Computed values

When ordered Ge<sub>0.4</sub>Si<sub>0.6</sub>C in P3m1 (+3% biaxial strain in the (0001) plane) is calculated with DFT (PBEsol), the E(ε) − E(0) is 31.29 meV atom⁻¹ and the direction-averaged in-plane stress σ<sub>ip</sub> (positive for tension) is 14.41 GPa.
When germanium(II) sulfide in R3m (-4.5% biaxial strain in the (0001) plane, other dimensions held) is calculated with MACE-MPA-0 (machine-learned potential), the E(ε) − E(0) is 34.68 meV atom⁻¹ and the direction-averaged in-plane stress σ<sub>ip</sub> (positive for tension) is -6.301 GPa.
When Pt3S2Se4 in P3m1 (+1.5% biaxial strain in the (0001) plane) is calculated with PBE+D3(BJ), the E(ε) − E(0) is 5.396 meV atom⁻¹ and the direction-averaged in-plane stress σ<sub>ip</sub> (positive for tension) is 2.982 GPa.
When ordered InP<sub>0.8</sub>As<sub>0.2</sub> in R3m (+4.5% shear strain between [0001] and [1-100]) is calculated with DFT (PBEsol), the E(ε) − E(0) is 4.377 meV atom⁻¹ and the shear stress is 1.180 GPa.
When Ba<sub>2</sub>NbO<sub>6</sub>Ru in P4/mmm (-1.5% biaxial strain in the (110) plane) is calculated with DFT-LDA (remark: doubtful), the E(ε) − E(0) is 7.296 meV atom⁻¹ and the direction-averaged in-plane stress σ<sub>ip</sub> (positive for tension) is -5.957 GPa.
We ran MACE-MPA-0 (machine-learned potential) on Al<sub>2</sub>Ru in I4/mmm (-1% biaxial strain in the (001) plane) and found that its E(ε) − E(0) is 2.861 meV atom⁻¹ and its direction-averaged in-plane stress σ<sub>ip</sub> (positive for tension) is -3.392 GPa.
When W3Mo2Si10 in Fmmm (+4.5% uniaxial strain along [100], other dimensions held) is calculated with PET-MAD-S 1.6 (machine-learned potential), the E(ε) − E(0) is 34.03 meV atom⁻¹ and the uniaxial normal stress (compression negative) is 17.11 GPa.
When ZrTiO4 in Cmmm (+4.5% shear strain between [100] and [010]) is calculated with DFT (PBE), the E(ε) − E(0) is 2.988 meV atom⁻¹ and the shear stress is 1.797 GPa.
When Y2Re4SiGeC2 in Amm2 (-2.4% biaxial strain in the (001) plane) is calculated with MACE-MPA-0 (machine-learned potential), the E(ε) − E(0) is 14.03 meV atom⁻¹ and the direction-averaged in-plane stress σ<sub>ip</sub> (positive for tension) is -5.945 GPa.
We ran DFT (PBEsol) on AlInO<sub>3</sub> in R3c (+4.5% biaxial strain in the (11-20) plane) and found that its E(ε) − E(0) is 37.15 meV atom⁻¹ and its direction-averaged in-plane stress σ<sub>ip</sub> (positive for tension) is 12.14 GPa.
When CsGaS<sub>2</sub>-mC16 (+1.2% biaxial strain in the (001) plane) is calculated with DFT-LDA (remark: doubtful: it includes the strain energy of another functional's geometry), the E(ε) − E(0) is 7.034 meV atom⁻¹.
We ran r2SCAN+rVV10 on GeBiGa3Te7 in P3m1 (+0.75% biaxial strain in the (0001) plane) and found that its E(ε) − E(0) is 0.891 meV atom⁻¹ and its direction-averaged in-plane stress σ<sub>ip</sub> (positive for tension) is 0.621 GPa.
When C<sub>2</sub>SiZr in P6<sub>3</sub>mc (-2.25% uniaxial strain along [0001], other dimensions held) is calculated with MACE-MPA-0 (machine-learned potential), the E(ε) − E(0) is 5.718 meV atom⁻¹ and the uniaxial normal stress (compression negative) is -6.331 GPa.
When a two-dimensional structure of MoSTe (-1.5% biaxial strain in its plane) is calculated with DFT (PBE), the E(ε) − E(0) is 6.360 meV atom⁻¹ and the average in-plane stress σ<sub>2D</sub> (+ tensile, − compressive) is -2.071 N/m.
We ran GFN1-xTB (tight binding) on ordered In<sub>0.5</sub>Ga<sub>0.5</sub>N in P3m1 (+1.5% uniaxial strain along [1-100]) and found that its E(ε) − E(0) is 1.109 meV atom⁻¹ and its uniaxial normal stress (compression negative) is 1.559 GPa.
When CuPt-ordered InAs<sub>0.5</sub>Sb<sub>0.5</sub> in R3m (+0.8% biaxial strain in the (11-20) plane) is calculated with DFT-LDA, the E(ε) − E(0) is 1.198 meV atom⁻¹ and the direction-averaged in-plane stress σ<sub>ip</sub> (positive for tension) is 0.770 GPa.
We ran DFT (PBEsol) on PbSiGe2 in P3m1 (+3.6% shear strain between [11-20] and [1-100]) and found that its E(ε) − E(0) is 3.050 meV atom⁻¹, its shear stress is 1.069 GPa and its average Fermi velocity is 3.786 10⁵ m/s.
We ran LAK on ordered Mo<sub>0.5</sub>W<sub>0.5</sub>O<sub>3</sub> in P4mm (+2.25% biaxial strain in the (001) plane) and found that its E(ε) − E(0) is 17.22 meV atom⁻¹ and its direction-averaged in-plane stress σ<sub>ip</sub> (positive for tension) is 8.950 GPa.
When zirconium diantimonide in Fddd (-1.5% biaxial strain in the (100) plane) is calculated with MACE-MPA-0 (machine-learned potential), the E(ε) − E(0) is 6.108 meV atom⁻¹ and the direction-averaged in-plane stress σ<sub>ip</sub> (positive for tension) is -2.920 GPa.
When ordered Si<sub>0.5</sub>Ge<sub>0.5</sub> in P6<sub>3</sub>mc (+3% shear strain between [11-20] and [1-100]) is calculated with PET-OMat-S (machine-learned potential), the E(ε) − E(0) is 3.089 meV atom⁻¹ and the shear stress is 1.521 GPa.
When a two-dimensional structure of ordered MoS<sub>1.5</sub>Se<sub>0.5</sub> (+0.5% biaxial strain in its plane) is calculated with Stillinger-Weber (force field), the E(ε) − E(0) is 0.588 meV atom⁻¹ and the average in-plane stress σ<sub>2D</sub> (+ tensile, − compressive) is 0.637 N/m.
When ordered RuGe<sub>0.25</sub>Si<sub>0.75</sub> in R3 (+3% biaxial strain in the (11-20) plane) is calculated with DFT (PBE), the E(ε) − E(0) is 26.49 meV atom⁻¹ and the direction-averaged in-plane stress σ<sub>ip</sub> (positive for tension) is 10.00 GPa.
We ran BLYP+D3 on chalcopyrite zinc tin antimonide (-0.8% uniaxial strain along [001]) and found that its E(ε) − E(0) is 0.268 meV atom⁻¹ and its uniaxial normal stress (compression negative) is -0.306 GPa.
We ran MACE-MPA-0 (machine-learned potential) on Si4CSn3 in Pm (+2.4% uniaxial strain along [100], other dimensions held) and found that its E(ε) − E(0) is 3.991 meV atom⁻¹ and its uniaxial normal stress (compression negative) is 2.334 GPa.